First-principles data

EuYTl2 in P4/mmm by DFT (r2SCAN) → density of states at the Fermi energy 0.62 per eV per atom
monoclinic Al3CuPt in P2_1/m by DFT (r2SCAN) → density of states at the Fermi energy 0.28 per eV per atom
orthorhombic AgSrSb2 in Pnma by r2SCAN+rVV10 → density of states at the Fermi energy 0.53 per eV per atom
orthorhombic Sn2RuY2 in Ibam by DFT (r2SCAN) → density of states at the Fermi energy 0.47 per eV per atom
Ba4Os6O18Cl in I23 by DFT (r2SCAN) → density of states at the Fermi energy 0.20 per eV per atom
orthorhombic Pt2YGe in Pnma by DFT (r2SCAN) → density of states at the Fermi energy 0.32 per eV per atom
tetragonal PuCe2O4Te in P4/mmm by r2SCAN+U → density of states at the Fermi energy 0.35 per eV per atom
monoclinic ScCuTlS3 in P2_1/m by DFT (r2SCAN) → density of states at the Fermi energy 0.44 per eV per atom
rhombohedral BiFeLa3 in R3m by r2SCAN+rVV10 → density of states at the Fermi energy 0.79 per eV per atom
tetragonal AgRb2Cl2F2 in I4/mmm by DFT (r2SCAN) → density of states at the Fermi energy 0.12 per eV per atom
monoclinic Au3YSi2 in C2/m by DFT (r2SCAN) → density of states at the Fermi energy 0.32 per eV per atom
orthorhombic Ga2Ni2Mg3 in Pbcm by DFT (r2SCAN) → density of states at the Fermi energy 0.37 per eV per atom
orthorhombic U3YP4 in Cmmm by DFT (r2SCAN) → density of states at the Fermi energy 0.67 per eV per atom
monoclinic Ni2Zr2Hf3 in C2/m by DFT (r2SCAN) → density of states at the Fermi energy 0.80 per eV per atom
rhombohedral Pt12Co6Fe in R-3 by DFT (r2SCAN) → density of states at the Fermi energy 0.79 per eV per atom
trigonal Ga2PtPd3La2 in P3m1 by DFT (r2SCAN) → density of states at the Fermi energy 0.48 per eV per atom
monoclinic AgPtLa2 in P2_1/m by DFT (r2SCAN) → density of states at the Fermi energy 0.86 per eV per atom
monoclinic NbCoS2 in P2_1/c by DFT (r2SCAN) → density of states at the Fermi energy 0.20 per eV per atom
Cr4RuRh in F-43m by DFT (r2SCAN) → density of states at the Fermi energy 0.72 per eV per atom
Ca2MnGe2 in C2/m by DFT (r2SCAN) → density of states at the Fermi energy 0.24 per eV per atom
orthorhombic Ir5Zr2Si3 in Cmc2_1 by DFT (r2SCAN) → density of states at the Fermi energy 0.35 per eV per atom
hexagonal CuPtRhMg3Y3 in P-6 by DFT (r2SCAN) → density of states at the Fermi energy 0.76 per eV per atom
Ba2MnGaSe5 in Cmc21 by r2SCAN+rVV10 → density of states at the Fermi energy 0.26 per eV per atom
triclinic Mo5V2Ti2 in P1 by DFT (r2SCAN) → density of states at the Fermi energy 0.89 per eV per atom
Ba12RhPd6 in R-3 by DFT (r2SCAN) → density of states at the Fermi energy 0.70 per eV per atom
cubic ytterbium in Fm-3m by DFT (r2SCAN) → density of states at the Fermi energy 0.75 per eV per atom
MnTa2Se5 in Cmcm by r2SCAN+rVV10 → density of states at the Fermi energy 0.26 per eV per atom
tetragonal RhMnCa in P4/nmm by DFT (r2SCAN) → density of states at the Fermi energy 0.36 per eV per atom
Sc4GeTe3 in I4/mmm by DFT (r2SCAN) → density of states at the Fermi energy 0.48 per eV per atom
hexagonal AlCo3U2 in P6_3/mmc by DFT (r2SCAN) → density of states at the Fermi energy 1.01 per eV per atom
La10Bi3Sb3 in P-62m by r2SCAN+rVV10 → density of states at the Fermi energy 0.66 per eV per atom
monoclinic ScPdLaSe3 in P2_1/m by DFT (r2SCAN) → density of states at the Fermi energy 0.035 per eV per atom